Calculated properties

LaGaGe (P-6m2), spin-unpolarized by DFT (r2SCAN) → formation energy from the elements -0.8 eV per atom
Na3Mn2GeP (P4mm) by DFT (PBE) → formation energy from the elements -0.1 eV per atom